DFT results

DFT-r2SCAN gives CeRhSi₂ in Cmcm a largest atom-resolved magnetic moment of 0.77 μ_B, a net magnetization of 0.00 T, an unsigned degree of spin polarisation at EF of 0.00 % and a ferromagnetic stabilization energy relative to the lowest competing magnetic order of -5 meV per magnetic atom.
r²SCAN+U gives CeCrF₆ in P312 (remark: the magnetic order is undecided) a largest atom-resolved magnetic moment of 2.41 μ_B and a net magnetization of 0.39 T.
DFT-r2SCAN predicts that TiAu₄ in I4/m has a largest atom-resolved magnetic moment of 0.57 μ_B, a net magnetization of 0.00 T, an unsigned degree of spin polarisation at EF of 0.00 % and a ferromagnetic stabilization energy relative to the lowest competing magnetic order of -13 meV per magnetic atom.
DFT-r2SCAN predicts that Cd₃Zn₁₂RuSe₁₆ in I4̄2m (remark: the magnetic order is undecided) has a largest atom-resolved magnetic moment of 1.28 μ_B, a net magnetization of 0.03 T and a ferromagnetic stabilization energy relative to the lowest competing magnetic order of -1 meV per magnetic atom.
DFT-r2SCAN predicts that Mg₂CrRh₅B₂ in P4/mbm has a largest atom-resolved magnetic moment of 2.85 μ_B, a net magnetization of 0.00 T, an unsigned degree of spin polarisation at EF of 0.00 % and a ferromagnetic stabilization energy relative to the lowest competing magnetic order of -131 meV per magnetic atom.
DFT-r2SCAN predicts that Fe₆Co in R3̄m has a largest atom-resolved magnetic moment of 2.88 μ_B, a net magnetization of 2.53 T, an unsigned degree of spin polarisation at EF of 59 % and a ferromagnetic stabilization energy relative to the lowest competing magnetic order of 159 meV per magnetic atom.
DFT-r2SCAN predicts that NbCoRu in Imma has a largest atom-resolved magnetic moment of 1.70 μ_B, a net magnetization of 0.50 T, an unsigned degree of spin polarisation at EF of 11 % and a ferromagnetic stabilization energy relative to the lowest competing magnetic order of 34 meV per magnetic atom.
DFT-HSE06 predicts that LiMnVO₄ in Cmcm has a largest atom-resolved magnetic moment of 4.23 μ_B, a net magnetization of 0.00 T and a ferromagnetic stabilization energy relative to the lowest competing magnetic order of -16 meV per magnetic atom.
r²SCAN+rVV10 gives CrTi₃Te₈ in C2/m a largest atom-resolved magnetic moment of 2.99 μ_B, a net magnetization of 0.00 T, an unsigned degree of spin polarisation at EF of 0.00 % and a ferromagnetic stabilization energy relative to the lowest competing magnetic order of -8 meV per magnetic atom.
DFT-r2SCAN gives Pb2IrO6 in P42/mnm (remark: the magnetic order is undecided) a largest atom-resolved magnetic moment of 0.51 μ_B, a net magnetization of 0.11 T, an unsigned degree of spin polarisation at EF of 59 % and a ferromagnetic stabilization energy relative to the lowest competing magnetic order of 4 meV per magnetic atom.
DFT-r2SCAN predicts that Bi₈CuGa₁₆S₃₁ in P1 (remark: the magnetic order is undecided) has a largest atom-resolved magnetic moment of 0.15 μ_B and a net magnetization of 0.01 T.
DFT-r2SCAN predicts that Ti₂VTe₄ in C2/m has a largest atom-resolved magnetic moment of 2.42 μ_B, a net magnetization of 0.07 T and an unsigned degree of spin polarisation at EF of 93 %.
DFT-r2SCAN predicts that Ba3Ru2O9 in R-3c has a largest atom-resolved magnetic moment of 0.94 μ_B, a net magnetization of 0.23 T, an unsigned degree of spin polarisation at EF of 100 % and a ferromagnetic stabilization energy relative to the lowest competing magnetic order of 9 meV per magnetic atom.
r²SCAN+U predicts that Mn₃Ga₂O₈ in C2/m (remark: the magnetic order is undecided) has a largest atom-resolved magnetic moment of 3.35 μ_B, a net magnetization of 0.93 T and a ferromagnetic stabilization energy relative to the lowest competing magnetic order of 1 meV per magnetic atom.
r²SCAN+U gives Sr4V4O11 in Pm a largest atom-resolved magnetic moment of 1.34 μ_B, a net magnetization of 0.30 T and a ferromagnetic stabilization energy relative to the lowest competing magnetic order of 1 meV per magnetic atom.
DFT-r2SCAN predicts that Tm₅MgIn₃ in P6₃/mcm (remark: 4f moments left out; the magnetic order is undecided) has a largest atom-resolved magnetic moment of 0.12 μ_B, a net magnetization of 0.04 T and an unsigned degree of spin polarisation at EF of 10 %.
DFT-r2SCAN gives Ce5Ge3C in P63/mcm a largest atom-resolved magnetic moment of 0.96 μ_B, a net magnetization of 0.22 T, an unsigned degree of spin polarisation at EF of 96 % and a ferromagnetic stabilization energy relative to the lowest competing magnetic order of 19 meV per magnetic atom.
r²SCAN+rVV10 predicts that Ti₃Zn₃N in Fd3̄m (remark: the magnetic order is undecided) has a largest atom-resolved magnetic moment of 0.18 μ_B, a net magnetization of 0.00 T, an unsigned degree of spin polarisation at EF of 0.00 % and a ferromagnetic stabilization energy relative to the lowest competing magnetic order of -1 meV per magnetic atom.
r²SCAN+rVV10 predicts that In₂₄CrSi₁₁S₃₆ in P1 (remark: the magnetic order is undecided) has a largest atom-resolved magnetic moment of 3.26 μ_B, a net magnetization of 0.03 T and a ferromagnetic stabilization energy relative to the lowest competing magnetic order of 0.0 meV per magnetic atom.
DFT-r2SCAN gives Mn4Co4GeSi3 in Pm a largest atom-resolved magnetic moment of 3.44 μ_B, a net magnetization of 1.26 T, an unsigned degree of spin polarisation at EF of 41 % and a ferromagnetic stabilization energy relative to the lowest competing magnetic order of 36 meV per magnetic atom.
r²SCAN+rVV10 gives Co3Pt7 in P4/mmm a largest atom-resolved magnetic moment of 2.25 μ_B, a net magnetization of 0.72 T, an unsigned degree of spin polarisation at EF of 43 % and a ferromagnetic stabilization energy relative to the lowest competing magnetic order of 9 meV per magnetic atom.
r²SCAN+U+rVV10 predicts that InMoO₃ in P2₁/m has a largest atom-resolved magnetic moment of 1.74 μ_B and a net magnetization of 0.00 T.
r²SCAN+U predicts that LuY₇Mo₈F₄₈ in R3̄ (remark: the magnetic order is undecided) has a largest atom-resolved magnetic moment of 1.76 μ_B, a net magnetization of 0.00 T and a ferromagnetic stabilization energy relative to the lowest competing magnetic order of -1 meV per magnetic atom.
DFT-r2SCAN gives B2 cobalt monoaluminide a largest atom-resolved magnetic moment of 0.59 μ_B, a net magnetization of 0.00 T, an unsigned degree of spin polarisation at EF of 0.00 % and a ferromagnetic stabilization energy relative to the lowest competing magnetic order of -21 meV per magnetic atom.